First-principles data

Experiment gives unstrained NiAl (CsCl structure, Pm-3m) a band gap of 0 eV (metallic, no gap).
Task: estimate the PBE result for B2 NiAl (Pm-3m) (+1% uniaxial strain along [111]).
Answer: calculated electronic band gap 0.00 eV

As measured, Al0.5In0.5P (alloy, F-43m) has a smallest direct gap of 2.61 eV (film, 6e+17 carriers per cm³, p-type cladding layer in laser structure, photoreflectance).
Q: What does HSE06 give for CuPt-ordered InAlP2 (R3m)?
A: The calculated electronic band gap is 2.07 eV.

Q: What does PBEsol give for Cu2P2Si (Pmmm, No. 47) (at 10 GPa)?
A: The calculated electronic band gap is 0.00 eV.

Task: estimate the vdW-DF-cx result for O6Pb2RuTi (Pmm2, No. 25) ((001) in-plane biaxial strain of -1.6%).
Answer: calculated electronic band gap 0.00 eV

Task: estimate the HSE06@PBE result for ordered W0.25Mo0.75S2 (Pmm2, No. 25).
Answer: calculated electronic band gap 1.37 eV

Q: What does HSE06@PBE give for a sheet of SnZnTe2 (-1.5% biaxial strain in its plane)?
A: The calculated electronic band gap is 1.53 eV.

When Te (P3121) at ambient pressure is measured, the band gap is 0.33 eV (0 K, direct).
Q: What does HSE06 give for Te (tellurium) (Pbam, No. 55) (at 4 GPa)?
A: The calculated electronic band gap is 0.00 eV.

Experiment gives PbTe (Fm-3m) a band gap of 0.3 eV (rock-salt).
Q: What does r2SCAN give for rock-salt PbTe (Fm-3m)?
A: The calculated electronic band gap is 1.01 eV.

Q: What does HSE06@PBE give for Al3As2Sb (P3m1, No. 156)?
A: The calculated electronic band gap is 1.33 eV.

Task: estimate the HSE03 result for Ba2NbO6Sc (P4/mmm, No. 123).
Answer: calculated electronic band gap 1.52 eV

Task: estimate the HSE03 result for GeSb4Si2 (P21/m, No. 11).
Answer: calculated electronic band gap 0.00 eV

Task: estimate the LDA result for ScTaFe3Pt3 (P-4m2).
Answer: calculated electronic band gap 0.00 eV

Q: What does PBE give for ordered Hf0.5Ti0.5Si (Pmc21, No. 26) ((001) in-plane biaxial strain of +0.75%)?
A: The calculated electronic band gap is 0.00 eV.

Task: estimate the LDA result for Na9Si4 (Cmcm, No. 63).
Answer: calculated electronic band gap 0.00 eV

Q: What does LDA (VWN) give for EuSiZn (Immm, No. 71)?
A: The calculated electronic band gap is 0.00 eV.

Q: What does PBE give for thortveitite-type indium disilicate ((100) in-plane biaxial strain of +0.75%)?
A: The calculated electronic band gap is 2.62 eV.